Calculated properties

amorphous InGaZnO4 (cooled at 3 K/ps), O atom (neighbours Zn at 1.97 Å (which has 4 O), In at 2.23 Å (6 O), In at 2.26 Å (6 O), In at 2.27 Å (6 O)), defect-free, quenched sample 4, 1 eV broadening, energy scale calibrated to ZnO's measured peak; r2SCAN with a full core hole (remark: such values missed their lab check; a learned potential made the glass); leading-edge position of the O K-edge XAS at σ_abs = 0.25 Mb 531.64 eV; absorption-weighted mean photon energy ⟨E⟩ at the O K edge from 528 to 548 eV 538.19 eV; O K-edge XANES peak energy (peak 1 of 3) 533.1 eV; photon energy of O K-edge absorption peak 2 of 3 537.3 eV; energy of the 3rd of 3 absorption maxima at the oxygen K edge 539.3 eV